Computed values

Task: estimate the hybrid DFT (HSE06) result for Na2LiAs [P63/mmc].
Answer: theoretical E_g 1.12 eV

Q: What does r2SCAN+rVV10 give for Sc3CoAl3Sn2 [P-62m] (on the lattice of Sc3CoAl3Ge2)?
A: The DOS near E_F (about ±0.2 eV) is 0.276 states/eV per atom.

Q: What does PET-OMat-S (machine-learned potential) give for Heusler Co2MnGa [Fm-3m] (+1.5% uniaxial strain along [111])?
A: The lowest zone-centre optic mode frequency (negative when imaginary) is 213.7 cm⁻¹.

Task: estimate the r2SCAN+SOC result for Ti4CN3 [Cmmm].
Answer: DOS near E_F (about ±0.2 eV) 0.362 states/eV per atom

Q: What does DFT (r2SCAN) give for Er2BiTe [R-3m] (at 1.5 GPa) (remark: doubtful: the run may have ended in a false, metastable or unconverged electronic or spin state)?
A: The DOS near E_F (about ±0.2 eV) is 2.604 states/eV per atom, the average Fermi velocity is 0.425 10⁵ m/s, the spin polarisation of the electronic states near the Fermi level is -96.71 % and the maximum atom-resolved spin moment is 2.479 Bohr magnetons.

Q: What does HISS+SOC give for In3Ga2AsSb4 [R3m]?
A: The mean atomic volume is 30.6 Å³/atom.

Q: What does HSE06+BSE give for AgSnGaF6 [P3] (+1.5% biaxial strain in the (0001) plane)?
A: The lowest direct exciton binding energy is 2.452 eV, the E_opt (first bright exciton) is 4.428 eV and the real part of the complex refractive index at 589 nm with excitonic effects is 1.853.

Q: What does MACE-MPA-0 (machine-learned potential) give for SrLaAu2Ga2 [P-3m1] (remark: without LO-TO splitting)?
A: The highest-frequency Γ mode without LO–TO splitting is 151 cm⁻¹.